DFT results

1. Cu2GeSe4Sr in #40: the study of doping limits (r2SCAN, against HSE06's band edges) p-type Fermi level limit above Ev -0.05 eV, EC − EF at the n-type doping limit 0.87 eV
2. CuPSe2 in #60: the study of doping limits (r2SCAN+rVV10, against HSE06's band edges) p-type Fermi level limit above Ev -1.18 eV, EC − EF at the n-type doping limit 0.31 eV
3. CIn2O5 in #55: the study of doping limits (r2SCAN, against HSE06's band edges) p-type Fermi level limit above Ev 1.53 eV
4. tetragonal GeS2 in I-42d: the study of doping limits (r2SCAN+rVV10, against HSE06's band edges) p-type Fermi level limit above Ev 0.08 eV